Simulation summary

Compound, Space group, Functional, Shear modulus [GPa], Elastic modulus [GPa]
NaNd2Co2Si2, "I4/mmm, tetragonal", PBEsol, 30, 71
LiAlSi2N4, "Pc, monoclinic", r2SCAN, 132, 322
Ba4TcO6, "R-3c, rhombohedral", r2SCAN, 41, 106
Cr2NbO6, "P42/mnm, tetragonal", r2SCAN, 114, 294
Er2Pd6Be, Fm-3m, r2SCAN, 35, 99
KMnW2O8, P-1, r2SCAN+U, 17, 45
Co2SiB2, "Immm, orthorhombic", r2SCAN, 111, 288
V2O5, "P42/m, tetragonal", r2SCAN+D4, 49, 122
NiVO4, "C2/c, monoclinic", r2SCAN+U, 54, 136
Rb4NaVWO4F8, Cm, r2SCAN+rVV10, 22, 56
Hf5Nb2C6O2, "R-3m, rhombohedral", r2SCAN, 117, 273
CaNiSn, "Pnma, orthorhombic", r2SCAN, 30, 80
Hf2CN, "P63/mmc, hexagonal", r2SCAN, 148, 372
Li2SnTeO6, "Pnn2, orthorhombic", r2SCAN+rVV10, 66, 166
TiMoBC, "Cmcm, orthorhombic", r2SCAN, 189, 464
LaPd6Sn, "P4/mmm, tetragonal", r2SCAN, 50, 135
YTiSi, "I4/mmm, tetragonal", r2SCAN, 62, 152
ordered Ga0.5Al0.5As, "Pca21, orthorhombic", r2SCAN+rVV10, 46, 114
Li2Mg3BeIn2Te8, P-4, r2SCAN+rVV10, 14, 38
YRhAsO, "P4/nmm, tetragonal", PBEsol, 53, 139
LiAl2SbTe2, "I-4m2, tetragonal", r2SCAN+D4, 19, 48
ZrSi, "I41/amd, tetragonal", r2SCAN, 96, 238
Pb6Y2HfSn2Te13, "P-1, triclinic", r2SCAN+rVV10, 21, 52
Rb2MgSnO4, "I-4, tetragonal", r2SCAN, 21, 56